Task: estimate the HSE06 result for ZrOsGe (#189) (relaxed using the r2SCAN functional).
Answer: ballistic conductance per area (across the (0001) plane) 0.731 ×10¹⁵ S/m², ballistic conductance per area (across the (10-10) plane) 0.229 ×10¹⁵ S/m², ballistic conductance per area (across the (11-20) plane) 0.229 ×10¹⁵ S/m² and ballistic conductance per area (across the (10-11) plane) 0.642 ×10¹⁵ S/m²

Task: estimate the ωB97M-V//ωB97X-D3(BJ) result for the gas-phase dissociation Ru(MeCp)(NH2)⁻ → Ru(NH2)⁻ + MeCp (remark: not checked against measurements; a ground state's spin is unsure; spin-contaminated).
Answer: dissociation energy at 0 K 3.83 eV